Calculated properties

Task: estimate the PET-OMAD-S (machine-learned potential) result for ZrNbAs (zirconium niobium arsenide) [No. 139] (-0.8% biaxial strain in the (001) plane).
Answer: ΔE vs. the undeformed cell 1.642 meV per atom and average in-plane stress (tensile positive) -1.899 GPa

Task: estimate the PET-OMAD-S+D3(BJ) (machine-learned potential) result for Al1 B2 N2 P1 [No. 119] (-3% uniaxial strain along [110]).
Answer: ΔE vs. the undeformed cell 6.577 meV per atom and uniaxial stress (tension positive) -7.500 GPa

Task: estimate the rVV10 result for ordered Mo0.5W0.5Se1.75S0.25 [No. 8] (-1.5% uniaxial strain along [001], other dimensions held).
Answer: ΔE vs. the undeformed cell 2.643 meV per atom and uniaxial stress (tension positive) -2.735 GPa

Task: estimate the vdW-DF2 result for CdSiN2 [I-42d] (-1.5% biaxial strain in the (001) plane).
Answer: ΔE vs. the undeformed cell 3.796 meV per atom and average in-plane stress (tensile positive) -3.195 GPa

Task: estimate the MACE-MPA-0+D3(BJ) (machine-learned potential) result for ordered In0.4Ga0.6P0.6As0.4 [No. 160] (+1.5% biaxial strain in the (11-20) plane).
Answer: ΔE vs. the undeformed cell 4.383 meV per atom and average in-plane stress (tensile positive) 1.967 GPa

Q: What does r2SCAN meta-GGA give for HfTi2SiC4 [P3m1] (+1.6% biaxial strain in the (0001) plane, other dimensions held)?
A: The ΔE vs. the undeformed cell is 8.132 meV per atom and the average in-plane stress (tensile positive) is 6.063 GPa.

Q: What does MEAM (force field) give for fcc Ir [Fm-3m] (-0.75% uniaxial strain along [111])?
A: The ΔE vs. the undeformed cell is 1.639 meV per atom and the uniaxial stress (tension positive) is -4.960 GPa.

Q: What does GGA-PBEsol give for zinc-blende GaSb (+1% biaxial strain in the (001) plane)?
A: The ΔE vs. the undeformed cell is 1.321 meV per atom and the average in-plane stress (tensile positive) is 0.773 GPa.